Crystal  Case  Theory  Remark  Result
NH adsorbate on Mo(110)  -  rev-vdW-DF2  this method missed its lab check  E_form using NH3 gas and H2 gas as references -1.45 eV
CH3NC(CH3)O adsorbate on Ir(111)  -  rev-vdW-DF2  this method missed its lab check  ΔEf [CH4(g)/NH3(g)/H2O(g)/H2(g) reference] 1.95 eV
interstitial O in loosely packed, low-density amorphous InGaZnO4 (5.24 g/cm³)  at a site where it rests at charge 0 as a peroxide ion, with O bonded to Ga at 1.99 Å, In at 2.21 Å, and O bonded to Zn at 2.07 Å, In at 2.25 Å, Zn at 2.29 Å, Fermi level at the conduction band minimum, against ½O2  HISS  a learned potential made the glass; not checked against measurements, and a related check on crystals missed; one site in one model  energy of formation for charge state 0 0.72 eV
interstitial oxygen in amorphous indium gallium oxide (In:Ga = 1:1)  at a site where it rests at charge 0 as a peroxide ion, with O bonded to In at 2.19 Å, In at 2.24 Å, Ga at 2.33 Å, and O bonded to Ga at 1.87 Å, In at 2.36 Å, Fermi level at the conduction band minimum, against ½O2  r2SCAN  a learned potential made the glass; not checked against measurements, and a related check on crystals missed; one site in one model  energy of formation for charge state 0 0.99 eV; energy of formation for charge state -2 -0.31 eV
Mo((CH3)3CN)2(HN(CH3)2)(NH) adsorbed on Mo/N-terminated β-Mo2N(001)  -  RPBE//rev-vdW-DF2  the same calculation in rev-vdW-DF2 missed its lab check  formation energy relative to Mo(s), CH4(g), NH3(g) and H2(g) 9.69 eV
N_O defect in a-In-Ga-Zn-O with a cation ratio of In:Ga:Zn = 2:1:1  O site originally coordinated by Zn (1.97 Å) and three In (2.16, 2.18, 2.26 Å), EF at the CBM, referenced to ½N2 and ½O2  HSE06 (relaxed in HSE06)  a learned potential made the glass; not checked against measurements, and a related check on crystals missed; one site in one model  energy of formation for charge state +1 6.03 eV; energy of formation for charge state 0 5.01 eV; energy of formation for charge state -1 4.02 eV
CCHCHCHCCCH2CO adsorbate on Rh(211)  -  r2SCAN+rVV10//rev-vdW-DF2  the same calculation in rev-vdW-DF2 missed its lab check; the slab's lower magnetic state isn't used  ΔEf (vs. CH4(g), H2O(g), H2(g)) 8.11 eV
Zn(Me-amd) adsorbed on Cu(111)  Me-amd: N,N'-dimethylacetamidinate  optB88-vdW//rev-vdW-DF2  the same calculation in rev-vdW-DF2 missed its lab check  formation energy relative to Zn(s), CH4(g), NH3(g) and H2(g) 3.59 eV
interstitial O in amorphous In-Ga oxide (In:Ga = 2:1)  at a site where it rests at charge 0 as a peroxide ion, with O bonded to Ga at 1.86 Å, In at 2.17 Å, and O bonded to In at 2.22 Å, In at 2.52 Å, Fermi level at the conduction band minimum, against ½O2  r2SCAN  a learned potential made the glass; not checked against measurements, and a related check on crystals missed; a single hole may be bound too weakly; one site in one model; includes a lasting rearrangement of the glass; a lower form of another sort isn't counted; the holes would rather be in the valence band  energy of formation for charge state -1 0.61 eV
Sc(cyclo[CCHCHCHCH]) adsorbed on Al/Sc-terminated Al3Sc(111) precovered with 10.3 N per nm²  slab cell with a surface area of 1.16 nm²  r2SCAN+rVV10//rev-vdW-DF2  the same calculation in rev-vdW-DF2 missed its lab check on clean surfaces; the surface itself rearranges; the layer rearranges into a higher form than its reference, and a lower one may exist; may include a further rebuilding of the surface  ΔEf (vs. Sc(s), CH4(g), H2(g)) 2.91 eV; adsorption energy relative to that on the clean surface (positive = destabilized) -1.80 eV
O vacancy near the o-Hf0.5Zr0.5O2(100)/a-SiO2 interface  1.8 Å into the orthorhombic Hf0.5Zr0.5O2 from interface 1, at a site bonded to 2 Hf + 1 Zr, Fermi level at the VBM of orthorhombic Hf0.5Zr0.5O2, against O2 molecules  HISS  one site in one model; the defect moves or rebonds away from this site; not checked against measurements  formation energy for a defect charge of +2 -4.58 eV
CH2NH2 on the mixed cobalt/silicon-terminated CoSi2 (110) surface  -  r2SCAN+rVV10//rev-vdW-DF2  the same calculation in rev-vdW-DF2 missed its lab check  ΔEf (vs. CH4(g), NH3(g), H2(g)) 0.15 eV
H interstitial near where Al2SiO5 meets the (0001) face of GaN  5.1 Å into the GaN from interface 2, the N face, (000-1), of GaN against Al2SiO5, bonded to 1 Ga + 1 N at charge +1, bonded to 3 Ga at charge -1, Fermi level at the VBM of GaN, against H2 molecules  HISS  one site in one model; not checked against measurements  formation energy for a defect charge of +1 -1.02 eV; formation energy for a defect charge of 0 3.13 eV; formation energy for a defect charge of -1 5.42 eV
vacant O site near the boundary between non-crystalline Al2O3 and non-crystalline InGaZn4O7  layer: amorphous InGaZn4O7, distance from interface 2: 0.2 Å, bonded atoms: 1 Al + 1 In + 1 Zn, Fermi level: VBM of a-InGaZn4O7, reference: O2 molecules  HISS  one site in one model; not checked against measurements  formation energy for a defect charge of +1 1.53 eV; formation energy for a defect charge of 0 3.94 eV
CH3NHCCH2 adsorbate on Co(0001)  -  r2SCAN+rVV10//rev-vdW-DF2  the same calculation in rev-vdW-DF2 missed its lab check  ΔEf (vs. CH4(g), NH3(g), H2(g)) 2.99 eV
interstitial fluorine in amorphous gallium zinc oxide (Ga:Zn = 1:1)  site occupied as fluoride at defect charge -1, F sitting 1.97 and 2.43 Å from two Zn cations and 2.05 Å from one Ga, electron chemical potential at the CBM, ½F2 reference state  r2SCAN  a learned potential made the glass; not checked against measurements; one site in one model  energy of formation for charge state -1 -3.47 eV
IrCl2 adsorbed on Si-terminated IrSi(011) (axes b < a < c)  -  optB88-vdW//rev-vdW-DF2  the same calculation in rev-vdW-DF2 missed its lab check  ΔEf (vs. Ir(s), HCl(g), H2(g)) -1.13 eV
RuO adsorbate on Ru(10-15)  -  optB88-vdW//rev-vdW-DF2  the same calculation in rev-vdW-DF2 missed its lab check  ΔEf (vs. Ru(s), H2O(g), H2(g)) -0.40 eV
HCO/NiSi(010) (Ni/Si-terminated, axis convention b < a < c)  -  RPBE//rev-vdW-DF2  the same calculation in rev-vdW-DF2 missed its lab check  ΔEf (vs. CH4(g), H2O(g), H2(g)) 1.42 eV
CH3C(CH)CH on the mixed aluminum/nickel-terminated NiAl (110) surface  -  optB88-vdW//rev-vdW-DF2  the same calculation in rev-vdW-DF2 missed its lab check  E_form using CH4 gas and H2 gas as references 4.11 eV
cyclo[CCCHCHCH] adsorbed on Al-terminated Al3Ta(110)  -  r2SCAN+rVV10//rev-vdW-DF2  the same calculation in rev-vdW-DF2 missed its lab check  E_form using CH4 gas and H2 gas as references 7.05 eV
AlH(N(CH3)3) on IrAl(110) terminated by both Al and Ir  -  r2SCAN+rVV10//rev-vdW-DF2  the same calculation in rev-vdW-DF2 missed its lab check; a bond is so stretched that an adsorbate may be little more than its pieces  formation energy relative to Al(s), CH4(g), NH3(g) and H2(g) -0.26 eV
peroxide-type STH defect (q = +2) in a-InGaZnO (In/Ga/Zn = 1/2/1)  on atoms within a few Å of an O site at the top of the valence band, originally bonded to Ga at 1.78 Å, Zn at 1.96 Å, In at 2.02 Å, Fermi level at the conduction band minimum, against the perfect film  DD-PBE0  a learned potential made the glass; not checked against measurements, and a related check on crystals missed; one site in one model; includes a lasting rearrangement of the glass  energy of formation for charge state +2 4.40 eV
Al(acac)Cl adsorbed on Al-terminated θ-CuAl2(001)  acac: acetylacetonate  r2SCAN+rVV10//rev-vdW-DF2  the same calculation in rev-vdW-DF2 missed its lab check; the surface itself rearranges  ΔEf (vs. Al(s), CH4(g), H2O(g), HCl(g), H2(g)) 1.10 eV
SiHCl2 adsorbed on Si-terminated hexagonal MoSi2(10-11)  -  rev-vdW-DF2  this method missed its lab check; some starts fell apart, so it may be short-lived  ΔEf (vs. HCl(g), SiH4(g), H2(g)) -2.30 eV
interstitial chlorine in amorphous indium zinc oxide (In:Zn = 1:3)  site-averaged, EF at the CBM, relative to ½Cl2  HSE06 (relaxed in HSE06)  a learned potential made the glass; not checked against measurements  energy of formation for charge state -1 -0.22 eV
CH3NCHC on the mixed cobalt/silicon-terminated CoSi (100) surface  -  rev-vdW-DF2  this method missed its lab check  ΔEf (vs. CH4(g), NH3(g), H2(g)) 2.92 eV
nitrogen incorporated in place of oxygen in an amorphous In-Zn-O network (In-to-Zn ratio of 1 to 2)  originally fourfold-coordinated O site, 2.00 Å to Zn, 2.08 Å to In, 2.09 Å to Zn, 2.09 Å to In, Fermi level at the bottom of the conduction band, ½N2 and ½O2 as references  HSE06  a learned potential made the glass; not checked against measurements, and a related check on crystals missed; one site in one model; may include the glass's own relaxation  energy of formation for charge state +1 4.72 eV; energy of formation for charge state -1 4.04 eV
N2 interstitial in amorphous In-Zn oxide with a cation ratio of In:Zn = 5:1  at a site next to a void, relaxing in charge state 0 to molecular N2 with one N not bonded to any metal and the other bonded to In at 2.61 Å, Fermi level at the CBM, relative to N2 gas  HSE06 (relaxed in HSE06)  a learned potential made the glass; not checked against measurements; without dispersion; one site in one model  energy of formation for charge state 0 1.24 eV